First-principles data

otherwise clean Si(001)-2×1, band of the Ge-H stretch of GeH bonded to three Si (one mode per cell) at the reacting site before the step H* + H* → H2(g) (at the two atoms of one dimer (Si-H and Ge-H)), 2.4 nm² cell
functional: DFT-PBEsol
remark: not checked against measurements; rough, from few k-points
infrared band strength per cell, summed over the two in-plane axes: 24 km/mol

hydroxylated α-cristobalite SiO₂(101) (single silanols, 4.9 OH/nm²), band of the bend of OH bonded to Si (the lower in wavenumber of 2 such; one mode per cell) at the reacting site before the step O-H* + Si(nPr)(OMe)3 → O-Si(nPr)(OMe)2* + MeOH, slab model with a cell area of 1.6 nm²
functional: rev-vdW-DF2
remark: not checked against measurements
surface-normal component of the infrared intensity per cell: 160 km/mol